First-principles data

formula & case & theory & remark & result \\
\hline
amorphous hydrogenated silicon carbonitride (a-SiCN:H) containing 21 at.% hydrogen (Si₄₆N₃₂C₂₆H₂₈ model) & one CO2 molecule & transition-state theory on r2SCAN+rVV10 & not checked against measurements; the glass is a bond-switching model; for the intact gas, which may also react with the glass; may be too low, as a cell with no path isn't counted; uncertain by an order of magnitude or more; a real film may be far more permeable; in some cells the gas reacts beyond the saddle & median log10 gas permeability over 2 cells (mol·m⁻¹·s⁻¹·Pa⁻¹, dilute limit, 25 °C) -37.7; median log10 gas permeability over 2 cells (mol·m⁻¹·s⁻¹·Pa⁻¹, dilute limit, 200 °C) -29.6; median log10 gas permeability over 2 cells (mol·m⁻¹·s⁻¹·Pa⁻¹, dilute limit, 400 °C) -25.4 \\
porous organosilicate glass (SiCOH) with two methyl groups to three Si (modelled as Si27C18O45H54) & one CO molecule & transition-state theory on rev-vdW-DF2 on r2SCAN+rVV10 geometries & not checked against measurements; the glass is a bond-switching model; uncertain by an order of magnitude or more; a real film may be far more permeable; in some cells what the saddle joins is unconfirmed, or a lower path may be missing, or the top is approximate, as no saddle converged, or the gas only turns or shifts at the saddle & median log10 gas permeability over 5 cells (mol·m⁻¹·s⁻¹·Pa⁻¹, dilute limit, 25 °C) -11.6; median log10 gas permeability over 5 cells (mol·m⁻¹·s⁻¹·Pa⁻¹, dilute limit, 200 °C) -12.0; median log10 gas permeability over 5 cells (mol·m⁻¹·s⁻¹·Pa⁻¹, dilute limit, 400 °C) -12.1 \\
Ga₂O₃ with an amorphous structure & one He atom & transition-state theory on PBE0-D3(BJ) on r2SCAN+rVV10 geometries & not checked against measurements; a learned potential made the glass; uncertain by an order of magnitude or more; a real film may be far more permeable & median log10 gas permeability over 5 cells (mol·m⁻¹·s⁻¹·Pa⁻¹, dilute limit, 25 °C) -39.0; median log10 gas permeability over 5 cells (mol·m⁻¹·s⁻¹·Pa⁻¹, dilute limit, 200 °C) -29.5; median log10 gas permeability over 5 cells (mol·m⁻¹·s⁻¹·Pa⁻¹, dilute limit, 400 °C) -24.7 \\
phosphosilicate glass with one P to eight Si (modelled as Si32P4O74) & one Ar atom, at one cell's bottleneck, in a ring of 9 Si, 1 P and 10 O atoms, centred 2.23 Å from the nearest atom of the undisturbed glass, closest contact Ar to O 2.70 Å & transition-state theory on r2SCAN+rVV10 & not checked against measurements; the glass is a bond-switching model; uncertain by an order of magnitude or more; a real film may be far more permeable & decimal logarithm of the permeability P (mol m⁻¹ s⁻¹ Pa⁻¹) of that simulation cell in the dilute-gas limit at 25 °C -31.9; decimal logarithm of the permeability P (mol m⁻¹ s⁻¹ Pa⁻¹) of that simulation cell in the dilute-gas limit at 200 °C -25.3; decimal logarithm of the permeability P (mol m⁻¹ s⁻¹ Pa⁻¹) of that simulation cell in the dilute-gas limit at 400 °C -22.0; decimal logarithm of the permeability P (mol m⁻¹ s⁻¹ Pa⁻¹) of that simulation cell in the dilute-gas limit at 900 °C -18.5 \\
amorphous Si₄₀O₄₀N₁₈C₁₀H₁₄ cell representing SiOCN with 11 at.% H & one N2 molecule, at one cell's bottleneck, in a ring of 10 Si, 2 C, 2 N and 6 O atoms, centred 2.19 Å from the nearest atom of the undisturbed glass, closest contact N to H 2.31 Å & transition-state theory on r2SCAN+rVV10 & not checked against measurements; the glass is a bond-switching model; for the intact gas, which may also react with the glass; uncertain by an order of magnitude or more; a real film may be far more permeable & decimal logarithm of the permeability P (mol m⁻¹ s⁻¹ Pa⁻¹) of that simulation cell in the dilute-gas limit at 25 °C -29.5; decimal logarithm of the permeability P (mol m⁻¹ s⁻¹ Pa⁻¹) of that simulation cell in the dilute-gas limit at 200 °C -24.1; decimal logarithm of the permeability P (mol m⁻¹ s⁻¹ Pa⁻¹) of that simulation cell in the dilute-gas limit at 400 °C -21.3 \\
hydrogenated a-C containing 36 atom % H (C₉₆H₅₄ supercell) & one HCl molecule, at one cell's bottleneck, in a ring of 27 C atoms, centred 1.48 Å from the nearest atom of the undisturbed glass, closest contact H to C 1.45 Å & transition-state theory on r2SCAN+rVV10 & not checked against measurements; the glass is a bond-switching model; may hold only below about 10^4 Pa; for the intact gas, which may also react with the glass; uncertain by an order of magnitude or more; a real film may be far more permeable & decimal logarithm of the permeability P (mol m⁻¹ s⁻¹ Pa⁻¹) of that simulation cell in the dilute-gas limit at 25 °C -75.6 \\
low-density non-crystalline SiO₂ & one NH3 molecule, at one cell's bottleneck, in a ring of 9 Si and 9 O atoms, centred 2.8 Å from the nearest atom of the undisturbed glass, closest contact H to O 2.33 Å & transition-state theory on r2SCAN+rVV10 & not checked against measurements; the glass is a bond-switching model; one of the path's saddles is unconfirmed, so the barrier may be too low; a lower path may be missing; the top is approximate, as no saddle converged; uncertain by an order of magnitude or more; a real film may be far more permeable & decimal logarithm of the permeability P (mol m⁻¹ s⁻¹ Pa⁻¹) of that simulation cell in the dilute-gas limit at 200 °C -12.8; decimal logarithm of the permeability P (mol m⁻¹ s⁻¹ Pa⁻¹) of that simulation cell in the dilute-gas limit at 400 °C -13.2; decimal logarithm of the permeability P (mol m⁻¹ s⁻¹ Pa⁻¹) of that simulation cell in the dilute-gas limit at 900 °C -13.4 \\
amorphous hydrogenated silicon carbonitride (a-SiCN:H) containing 39 at.% hydrogen (Si₃₆N₂₂C₂₈H₅₄ model) & one CO2 molecule, at one cell's bottleneck, centred 2.18 Å from the nearest atom of the undisturbed glass, closest contact O to H 2.37 Å & transition-state theory on r2SCAN+rVV10 & not checked against measurements; the glass is a bond-switching model; for the intact gas, which may also react with the glass; the top is approximate, as no saddle converged; uncertain by an order of magnitude or more; a real film may be far more permeable & decimal logarithm of the permeability P (mol m⁻¹ s⁻¹ Pa⁻¹) of that simulation cell in the dilute-gas limit at 200 °C -14.2; decimal logarithm of the permeability P (mol m⁻¹ s⁻¹ Pa⁻¹) of that simulation cell in the dilute-gas limit at 400 °C -14.2 \\
hydrogenated amorphous silicon carbide (SiC:H) with 42% H (modelled as Si40C44H60) & one Ar atom, at one cell's bottleneck, in a ring of 9 Si and 9 C atoms, centred 1.56 Å from the nearest atom of the undisturbed glass, closest contact Ar to H 2.09 Å & transition-state theory on r2SCAN+rVV10 & not checked against measurements; the glass is a bond-switching model; uncertain by an order of magnitude or more; a real film may be far more permeable & decimal logarithm of the permeability P (mol m⁻¹ s⁻¹ Pa⁻¹) of that simulation cell in the dilute-gas limit at 25 °C -52.0; decimal logarithm of the permeability P (mol m⁻¹ s⁻¹ Pa⁻¹) of that simulation cell in the dilute-gas limit at 200 °C -38.0; decimal logarithm of the permeability P (mol m⁻¹ s⁻¹ Pa⁻¹) of that simulation cell in the dilute-gas limit at 400 °C -30.9 \\
AlN with an amorphous structure & one Ar atom & transition-state theory on PBE0-D3(BJ) on r2SCAN+rVV10 geometries & not checked against measurements; a learned potential made the glass; uncertain by an order of magnitude or more; a real film may be far more permeable; in some cells a lower path may be missing, or one of the path's saddles is unconfirmed, so the barrier may be too low & median log10 gas permeability over 5 cells (mol·m⁻¹·s⁻¹·Pa⁻¹, dilute limit, 25 °C) -133.8; median log10 gas permeability over 5 cells (mol·m⁻¹·s⁻¹·Pa⁻¹, dilute limit, 200 °C) -89.7; median log10 gas permeability over 5 cells (mol·m⁻¹·s⁻¹·Pa⁻¹, dilute limit, 400 °C) -67.3 \\
amorphous SiBCN with 8% H (modelled as Si28B24N54C8H10) & one Kr atom, at one cell's bottleneck, in a ring of 3 Si, 4 B, 1 C and 6 N atoms, centred 1.44 Å from the nearest atom of the undisturbed glass, closest contact Kr to H 2.46 Å & transition-state theory on r2SCAN+rVV10 & not checked against measurements; the glass is a bond-switching model; bonds of the glass change; may hold only below about 10^5 Pa; uncertain by an order of magnitude or more; a real film may be far more permeable & decimal logarithm of the permeability P (mol m⁻¹ s⁻¹ Pa⁻¹) of that simulation cell in the dilute-gas limit at 25 °C -71.8 \\
organosilicate glass (SiCOH) with one methyl group to three Si (modelled as Si30C10O55H30) & one N2 molecule, at one cell's bottleneck, centred 0.53 Å from the nearest atom of the undisturbed glass, closest contact N to H 2.46 Å & transition-state theory on r2SCAN+rVV10 & not checked against measurements; the glass is a bond-switching model; uncertain by an order of magnitude or more; a real film may be far more permeable & decimal logarithm of the permeability P (mol m⁻¹ s⁻¹ Pa⁻¹) of that simulation cell in the dilute-gas limit at 25 °C -24.9; decimal logarithm of the permeability P (mol m⁻¹ s⁻¹ Pa⁻¹) of that simulation cell in the dilute-gas limit at 200 °C -21.1; decimal logarithm of the permeability P (mol m⁻¹ s⁻¹ Pa⁻¹) of that simulation cell in the dilute-gas limit at 400 °C -19.1 \\
organosilicate glass (SiCOH) with 25% of the bridging O atoms replaced by CH₂ (Si₃₂C₁₆O₄₈H₃₂ supercell) & one Kr atom & transition-state theory on rev-vdW-DF2 on r2SCAN+rVV10 geometries & not checked against measurements; the glass is a bond-switching model; may hold only below about 10^5 Pa; uncertain by an order of magnitude or more; a real film may be far more permeable & median log10 gas permeability over 5 cells (mol·m⁻¹·s⁻¹·Pa⁻¹, dilute limit, 25 °C) -32.3 \\
amorphous Si3N4 & one He atom & transition-state theory on r2SCAN+rVV10 & not checked against measurements; a learned potential made the glass; uncertain by an order of magnitude or more; a real film may be far more permeable & median log10 gas permeability over 5 cells (mol·m⁻¹·s⁻¹·Pa⁻¹, dilute limit, 25 °C) -51.8; median log10 gas permeability over 5 cells (mol·m⁻¹·s⁻¹·Pa⁻¹, dilute limit, 200 °C) -37.7; median log10 gas permeability over 5 cells (mol·m⁻¹·s⁻¹·Pa⁻¹, dilute limit, 400 °C) -30.5; median log10 gas permeability over 5 cells (mol·m⁻¹·s⁻¹·Pa⁻¹, dilute limit, 900 °C) -23.3 \\
organosilicate glass (SiCOH) with one methyl group to each Si (modelled as Si22C22O33H66) & one Ar atom & transition-state theory on r2SCAN+rVV10 & not checked against measurements; the glass is a bond-switching model; uncertain by an order of magnitude or more; a real film may be far more permeable; in some cells the top is approximate, as no saddle converged, or the gas only turns or shifts at the saddle, or one of the path's saddles is unconfirmed, so the barrier may be too low & median log10 gas permeability over 5 cells (mol·m⁻¹·s⁻¹·Pa⁻¹, dilute limit, 25 °C) -18.2; median log10 gas permeability over 5 cells (mol·m⁻¹·s⁻¹·Pa⁻¹, dilute limit, 200 °C) -16.6; median log10 gas permeability over 5 cells (mol·m⁻¹·s⁻¹·Pa⁻¹, dilute limit, 400 °C) -15.7 \\
InGaZnO₄ with an amorphous structure & one H2 molecule & transition-state theory on PBE0-D3(BJ) on r2SCAN+rVV10 geometries & not checked against measurements; a learned potential made the glass; for the intact gas, which may also react with the glass; uncertain by an order of magnitude or more; a real film may be far more permeable; in some cells a lower path may be missing, or the gas reacts beyond the saddle & median log10 gas permeability over 5 cells (mol·m⁻¹·s⁻¹·Pa⁻¹, dilute limit, 25 °C) -44.9; median log10 gas permeability over 5 cells (mol·m⁻¹·s⁻¹·Pa⁻¹, dilute limit, 200 °C) -33.4; median log10 gas permeability over 5 cells (mol·m⁻¹·s⁻¹·Pa⁻¹, dilute limit, 400 °C) -27.6 \\
amorphous SiN:H containing 20 at.% hydrogen (modeled as Si₄₄N₆₂H₂₆) & one Kr atom & transition-state theory on r2SCAN on r2SCAN+rVV10 geometries & not checked against measurements; the glass is a bond-switching model; uncertain by an order of magnitude or more; a real film may be far more permeable & median log10 gas permeability over 5 cells (mol·m⁻¹·s⁻¹·Pa⁻¹, dilute limit, 25 °C) -92.6; median log10 gas permeability over 5 cells (mol·m⁻¹·s⁻¹·Pa⁻¹, dilute limit, 200 °C) -63.8; median log10 gas permeability over 5 cells (mol·m⁻¹·s⁻¹·Pa⁻¹, dilute limit, 400 °C) -49.2 \\
non-crystalline SiO₂ with 1 mol of OH per 6 mol of Si (simulation cell Si₃₆O₇₅H₆) & one CO2 molecule, at one cell's bottleneck, in a ring of 10 Si and 10 O atoms, centred 1.91 Å from the nearest atom of the undisturbed glass, closest contact O to H 2.18 Å & transition-state theory on r2SCAN+rVV10 & not checked against measurements; the glass is a bond-switching model; may hold only below about 10^4 Pa; uncertain by an order of magnitude or more; a real film may be far more permeable & decimal logarithm of the permeability P (mol m⁻¹ s⁻¹ Pa⁻¹) of that simulation cell in the dilute-gas limit at 25 °C -31.9 \\
Si₄O₅N₂ with an amorphous structure & one H2 molecule, at one cell's bottleneck, in a ring of 6 Si, 1 N and 5 O atoms, centred 2.11 Å from the nearest atom of the undisturbed glass, closest contact H to O 2.17 Å & transition-state theory on r2SCAN+rVV10 & not checked against measurements; a learned potential made the glass; uncertain by an order of magnitude or more; a real film may be far more permeable & decimal logarithm of the permeability P (mol m⁻¹ s⁻¹ Pa⁻¹) of that simulation cell in the dilute-gas limit at 25 °C -24.5; decimal logarithm of the permeability P (mol m⁻¹ s⁻¹ Pa⁻¹) of that simulation cell in the dilute-gas limit at 200 °C -20.2; decimal logarithm of the permeability P (mol m⁻¹ s⁻¹ Pa⁻¹) of that simulation cell in the dilute-gas limit at 400 °C -18.0; decimal logarithm of the permeability P (mol m⁻¹ s⁻¹ Pa⁻¹) of that simulation cell in the dilute-gas limit at 900 °C -15.7 \\
H-free amorphous silicon oxycarbide with 9 at.% C (Si₄₂C₁₀O₆₄ model) & one N2 molecule, at one cell's bottleneck, in a ring of 12 Si, 1 C and 11 O atoms, centred 2.82 Å from the nearest atom of the undisturbed glass, closest contact N to O 2.90 Å & transition-state theory on r2SCAN+rVV10 & not checked against measurements; the glass is a bond-switching model; for the intact gas, which may also react with the glass; the top is approximate, as no saddle converged; uncertain by an order of magnitude or more; a real film may be far more permeable & decimal logarithm of the permeability P (mol m⁻¹ s⁻¹ Pa⁻¹) of that simulation cell in the dilute-gas limit at 25 °C -13.2; decimal logarithm of the permeability P (mol m⁻¹ s⁻¹ Pa⁻¹) of that simulation cell in the dilute-gas limit at 200 °C -13.5; decimal logarithm of the permeability P (mol m⁻¹ s⁻¹ Pa⁻¹) of that simulation cell in the dilute-gas limit at 400 °C -13.6; decimal logarithm of the permeability P (mol m⁻¹ s⁻¹ Pa⁻¹) of that simulation cell in the dilute-gas limit at 900 °C -13.6 \\